According to HSE06, the (010) face of cadmium mercury sulfide CdHg2S3 (Cc) (film thickness 18.6 Å) has a surface energy of 0.29 J/m2.
According to HISS, the (001) surface of ScAsSe (Pnma) (9.0 Å film) (remark: doubtful: it includes the strain energy of another functional's geometry) has a surface energy of 0.65 J/m2.
According to PBEsol, the NaMoO3F (010) surface (P21/m) (film thickness 7.4 Å) has a surface energy of 0.31 J/m2.
At the HSE06 level, the (110) face of Co-Pt-Ni compound CoPt2Ni (Pmm2) (film thickness 8.6 Å) (remark: doubtful: it includes the strain energy of another functional's geometry) shows a surface energy of 1.43 J/m2.
According to N12, the (001) surface of NbIr2 (I41/amd) (12.0 Å film) (remark: doubtful: it includes the strain energy of another functional's geometry) has a surface energy of 3.14 J/m2.
At the EAM (force field) level, the (10-10) face of Pd-Ni-Cu compound PdNiCu2 (R-3m) (film thickness 6.0 Å) shows a surface energy of 1.70 J/m2.
According to MACE-MPA-0 (machine-learned potential), the (110) face of Mn-Fe compound MnFe8 (I4/mmm) (film thickness 5.9 Å) has a surface energy of 2.51 J/m2.
At the PBEsol level, the (010) face of titanium zinc germanide Ti2ZnGe3 (Amm2) (film thickness 9.1 Å) shows a surface energy of 2.03 J/m2.
According to r2SCAN+rVV10, the (100) face of Rh-Pd compound Rh3Pd (I4/mmm) (film thickness 3.8 Å) (remark: doubtful: it includes the strain energy of another functional's geometry) has a surface energy of 2.64 J/m2.
According to vdW-DF, the (010) face of Ca-Zn-Ga compound Ca6Zn5Ga (Cmmm) (film thickness 7.6 Å) (remark: doubtful: it includes the strain energy of another functional's geometry) has a surface energy of 0.88 J/m2.
At the PBEsol+D3 level, the (100) surface of Zn5S4Te (I-4) (8.7 Å film) (remark: doubtful: it includes the strain energy of another functional's geometry) shows a surface energy of 1.22 J/m2.
According to vdW-DF3-opt2, the (110) face of Ti-Ni compound Ti3Ni5 (P4/mmm) (film thickness 10.8 Å) (remark: doubtful: it includes the strain energy of another functional's geometry) has a surface energy of 2.11 J/m2.
At the PBEsol level, the (10-11) face of Yb-Hg compound YbHg2 (P6/mmm) (film thickness 10.6 Å) shows a surface energy of 0.75 J/m2.
According to PBEsol, the (010) face of magnesium cadmium telluride MgCd3Te4 (Cm) (film thickness 4.6 Å) has a surface energy of 0.24 J/m2.
According to r2SCAN+SOC, the (110) face of Mg-Pt-In compound MgPtIn (F-43m) (film thickness 13.4 Å) (remark: doubtful: it includes the strain energy of another functional's geometry) has a surface energy of 1.02 J/m2.
According to MACE-MPA-0 (machine-learned potential), the AgGe2As3 (010) surface (Cc) (film thickness 12.2 Å) has a surface energy of 0.41 J/m2.
At the PBEsol level, the (010) surface of Cd3SeTe2 (Cc) (20.2 Å film) shows a surface energy of 0.30 J/m2.
According to MACE-MPA-0 (machine-learned potential), the (100) surface of Pd7In (I4/mmm) (3.9 Å film) has a surface energy of 1.36 J/m2.
According to PBEsol, the (001) face of Fe-Co-Ni compound FeCo4Ni7 (P-1) (film thickness 12.0 Å) has a surface energy of 2.44 J/m2.
According to HISS, the YFe2BSi (100) surface (I4mm) (film thickness 3.7 Å) (remark: doubtful: it includes the strain energy of another functional's geometry) has a surface energy of 1.65 J/m2.
According to r2SCAN, the (100) face of Sr-Mg-Zn-Bi compound Sr2MgZnBi4 (I-4m2) (film thickness 11.4 Å) has a surface energy of 0.61 J/m2.
At the HSE06 level, the (11-20) face of Ru-Co-Ni compound RuCo2Ni (P-6m2) (film thickness 7.7 Å) (remark: doubtful: it includes the strain energy of another functional's geometry) shows a surface energy of 1.73 J/m2.
At the r2SCAN level, the (11-20) face of La-Pt-Bi compound LaPtBi (P63mc) (film thickness 7.1 Å) shows a surface energy of 0.96 J/m2.
At the MACE-MPA-0 (machine-learned potential) level, the (010) face of mercury zinc sulfide Hg3ZnS4 (Cm) (film thickness 4.0 Å) shows a surface energy of 0.14 J/m2.